DFT results

* Y<sub>2</sub>Pt<sub>3</sub>Cu (P6<sub>3</sub>/mmc), Ta<sub>Y</sub> center, substitution level 1/12: PBEsol ΔE<sub>sub</sub> 2.63 eV
* Zr<sub>2</sub>TiMoC<sub>4</sub> (P-1), Si<sub>C</sub> center (next to 2 Mo, 1 Ti and 3 Zr), substitution level 1/16: r²SCAN+SOC (remark: doubtful: it includes the strain energy of another functional's geometry) ΔE<sub>sub</sub> 2.29 eV